Calculated properties

With RPBE//rev-vdW-DF2, we obtain for the reaction H2O* → OH* + H* on Ru(10-15) precovered with 1.8 PhEt per nm² (1.69 nm² cell, PhEt: ethylbenzene) (remark: the clean surface's cell may differ in width) a ΔE_TS relative to the clean surface (gas-phase reference for both) of 0.12 eV.